Computed values

delta-tungsten mononitride (space group P-6m2, #187), under biaxial strain of +1% in the (0001) plane by DFT (r2SCAN) → density of states within about 0.2 eV of the Fermi level 0.511 states/eV per atom, mean Fermi velocity 7.053 10⁵ m/s
PtNi₃Al₄ (space group P4/mmm, #123) by vdW-DF-C09 → density of states within about 0.2 eV of the Fermi level 0.404 states/eV per atom
AgCu₂Al₃ (space group P4/mmm, #123) by DFT-PBEsol → density of states within about 0.2 eV of the Fermi level 0.322 states/eV per atom
Pd₃AlPb₂Br₂ (space group Imm2, #44) by DFT (LDA) (remark: doubtful: the k-mesh, or the interpolation on it, may be too coarse) → density of states within about 0.2 eV of the Fermi level 0.352 states/eV per atom